Calculated properties

Compound  Functional  Remark  Result
YGe(001)/AlGa₃N₄(010) [wurtzite (11-20)] interface  r²SCAN+rVV10  -  shortest distance across 1.99 Å; interface dipole -1.17 eV
InGaP₂(001) [zincblende (100)]/ZnGeAs₂(100), fit 3  r²SCAN+rVV10 with dielectric-dependent hybrid r²SCAN band edges  not checked against measurements  valence offset (film less substrate) -0.51 eV; conduction offset (film less substrate) 0.41 eV
P31c Si3N4(10-10) on Pn-3m SiC2N4(110)  r²SCAN+rVV10  -  work of separation 0.74 J/m²; shortest distance across 1.72 Å; interface dipole 0.76 eV
Sr₂SnS₄(100)/cubic ZnS(110)  r²SCAN+rVV10 with HSE06 band edges  -  valence offset (film less substrate) -0.46 eV; conduction offset (film less substrate) -0.28 eV
Sr₂In₂O₅(100) with an Al(100) overlayer  r²SCAN+rVV10 with HSE06 band edges  this method failed a lab check: a barrier's change between two metals on one substrate  electron barrier 0.21 eV; hole barrier 2.09 eV
Y2In on AlN(0001)  r²SCAN with HSE06 band edges  this method failed its lab check  electron barrier 3.10 eV; hole barrier 2.50 eV
Ti₃AlC(100)/hexagonal MoTe₂(0001) interface  r²SCAN+rVV10  this method failed a lab check: work of separation  work of separation 1.03 J/m²
Pmc21 AlInN2(010) [wurtzite (10-10)] on Pnma LaBO3(101)  r²SCAN+rVV10  -  work of separation 1.22 J/m²; shortest distance across 2.22 Å; interface dipole 0.72 eV
CuGaSe₂(110)/CuInS₂(110)  HSE06  -  valence offset (film less substrate) 0.24 eV
Pnma GeSe(100) on P212121 BaGeO3(001)  r²SCAN+rVV10  -  work of separation 0.55 J/m²; shortest distance across 2.00 Å; interface dipole 1.64 eV
junction between Zn₀.₃₇₅Mg₀.₆₂₅Se₀.₃₇₅Te₀.₆₂₅ and In₀.₇₅Al₀.₁₂₅Ga₀.₁₂₅As₀.₇₅Sb₀.₂₅, strained to InAs (110)  HSE06 + spin-orbit coupling  this method failed a lab check: barrier for electrons  electron barrier from the first layer into the second -1.126 eV
junction between Hg₀.₃₁₂₅Zn₀.₆₈₇₅S and ZnS₀.₁₂₅Se₀.₈₇₅, strained to GaAs (001)  HSE06 + spin-orbit coupling  -  electron barrier from the first layer into the second 0.631 eV; hole barrier from the first layer into the second -0.240 eV; calculated first layer's gap 1.971 eV; calculated second layer's gap 2.362 eV